Calculated properties

Task: estimate the PBEsol result for a substitutional P impurity at the S site (site 2 of 3) in β-lanthanum disulfide (1 in 32) (remark: doubtful: the cell isn't fully relaxed).
Answer: energy of substitution 0.90 eV

Q: What does PBEsol give for a substitutional Sb impurity at the Ti site in a sheet of ordered Hf0.25Zr0.25Ti0.5S2 (1 in 6) (remark: doubtful)?
A: The energy of substitution is 3.64 eV.

Task: estimate the PBEsol result for Ba substituting for La in LaTi2Rh2 in I4/mmm (1 in 5).
Answer: energy of substitution 1.19 eV

Q: What does MS-PBEl give for a substitutional C impurity at the N site in rhombohedral NOY2 in R-3m, no. 166 (1 in 7) (remark: doubtful: it includes the strain energy of another functional's geometry)?
A: The energy of substitution is 1.86 eV.

Q: What does r²SCAN+rVV10+SOC give for a substitutional P impurity at the Se site in monoclinic PdPtSe2Te2 in P2_1/c, no. 14 (1 in 8) (remark: doubtful: it includes the strain energy of another functional's geometry)?
A: The energy of substitution is 0.16 eV.

Q: What does HSE06 give for Sb substituting for Ge in YRu2Ge2 in I4/mmm (1 in 10) (remark: doubtful: it includes the strain energy of another functional's geometry)?
A: The energy of substitution is 0.47 eV.

Q: What does MS1 give for a substitutional Cl impurity at the S site (3-fold site) in monoclinic S2Sb2Se in C2/m, no. 12 (1 in 12) (remark: doubtful: it includes the strain energy of another functional's geometry)?
A: The energy of substitution is 0.12 eV.

Task: estimate the PET-OMat-S (machine-learned potential) result for a substitutional Co impurity at the Fe site (next to 8 Fe) in cubic Fe3Ir in Fm-3m, no. 225 (1 in 24).
Answer: energy of substitution 0.12 eV

Task: estimate the r²SCAN+SOC result for a substitutional In impurity at the Zn site in tetragonal AuBaSiZn2 in I4mm, no. 107 (1 in 10) (remark: doubtful: it includes the strain energy of another functional's geometry).
Answer: energy of substitution -0.08 eV

Task: estimate the HSE06 result for a substitutional Ca impurity at the Y site (site 1 of 2) in triclinic LaO9Sc3Y2 in P1, no. 1 (1 in 4) (remark: doubtful: it includes the strain energy of another functional's geometry).
Answer: energy of substitution 4.09 eV

Task: estimate the r²SCAN+D3(BJ) result for Cu substituting for Hg (site 1 of 2) in AgHg2InS4 in Cm (1 in 8).
Answer: energy of substitution 0.15 eV

Task: estimate the HSE06 result for a substitutional Al impurity at the Si site (site 1 of 3) in rhombohedral Ni2PtSi3 in R3m, no. 160 (1 in 12).
Answer: energy of substitution -0.67 eV

Task: estimate the PBEsol result for a substitutional C impurity at the O site in rhombohedral NOZr6 in R32, no. 155 (1 in 4) (remark: doubtful: a label or description may not fit the structure that was computed).
Answer: energy of substitution 4.20 eV

Q: What does r2SCAN give for Mo substituting for Cu in CuBS2 in I-42d (1 in 10) (remark: doubtful: the run may have ended in a false, metastable or unconverged electronic or spin state)?
A: The energy of substitution is 3.50 eV.

Task: estimate the vdW-DF-C09 result for a substitutional Ti impurity at the Ca site in orthorhombic Ca2IrPt3Si4 in C222, no. 21 (1 in 6) (remark: doubtful: it includes the strain energy of another functional's geometry).
Answer: energy of substitution 1.75 eV

Q: What does HSE06 give for a substitutional Br impurity at the O site (4-fold site) in orthorhombic lead dioxide in Pnma, no. 62 (1 in 16)?
A: The energy of substitution is 1.76 eV.